DFT results

We ran HSE06 on the V(N) defect in cubic BN (boron nitride) [F-43m] (charge +2, spin 1/2, about Td symmetry, nucleus: N with 4 B at 1.49 to 1.61 Å, 1.49 Å from the atom with the most spin, mean of 12 alike) and found that its smallest-magnitude principal value of the ¹⁴N hyperfine tensor is -1.11 MHz, its ¹⁴N HFC principal value A_ii (second largest in magnitude) is -1.28 MHz, its ¹⁴N HFC tensor principal value of greatest magnitude is 1.65 MHz and its core-polarization contribution to the ¹⁴N isotropic hyperfine coupling constant is -0.55 MHz. We ran HSE06 on a vacancy of Si next to interstitial O in beta-Si3N4 [P63/m] (charge +3, spin 1/2, about C1 symmetry, nucleus: N with 1 O at 1.41 Å and 2 Si at 1.72 to 1.74 Å, 2.26 Å from the atom with the most spin) and found that its smallest-magnitude principal value of the ¹⁴N hyperfine tensor is 4.28 MHz, its ¹⁴N HFC principal value A_ii (second largest in magnitude) is 4.43 MHz, its ¹⁴N HFC tensor principal value of greatest magnitude is 8.01 MHz and its core-polarization contribution to the ¹⁴N isotropic hyperfine coupling constant is -0.72 MHz. We ran HSE06 on Ge on N's site in wurtzite AlN [P63mc] (charge +1, spin 1, about Cs symmetry, nucleus: N with 4 Al at 1.86 to 1.90 Å, 3.05 Å from the atom with the most spin, mean of 2 alike) and found that its smallest-magnitude principal value of the ¹⁴N hyperfine tensor is 6.07 MHz, its ¹⁴N HFC principal value A_ii (second largest in magnitude) is 6.12 MHz, its ¹⁴N HFC tensor principal value of greatest magnitude is 12.8 MHz and its core-polarization contribution to the ¹⁴N isotropic hyperfine coupling constant is -2.04 MHz. We ran HSE06 on the Ti(i) defect in GaN (gallium nitride) (charge +3, spin 1/2, about Cs symmetry, nucleus: N with 1 Ti at 1.83 Å and 3 Ga at 1.98 to 2.05 Å, 1.83 Å from the atom with the most spin) and found that its smallest-magnitude principal value of the ¹⁴N hyperfine tensor is -2.86 MHz, its ¹⁴N HFC principal value A_ii (second largest in magnitude) is -4.86 MHz, its ¹⁴N HFC tensor principal value of greatest magnitude is -5.64 MHz and its core-polarization contribution to the ¹⁴N isotropic hyperfine coupling constant is 2.17 MHz. We ran HSE06 on a nearest-neighbor V(O)–B(Si) pair in orthorhombic Si2N2O (disilicon dinitride oxide) [Cmc21] (charge 0, spin 1/2, about C1 symmetry, nucleus: N with 3 Si at 1.72 to 1.74 Å, 1.74 Å from the atom with the most spin) and found that its smallest-magnitude principal value of the ¹⁴N hyperfine tensor is 22.5 MHz, its ¹⁴N HFC principal value A_ii (second largest in magnitude) is 22.9 MHz, its ¹⁴N HFC tensor principal value of greatest magnitude is 35.9 MHz and its core-polarization contribution to the ¹⁴N isotropic hyperfine coupling constant is -3.89 MHz.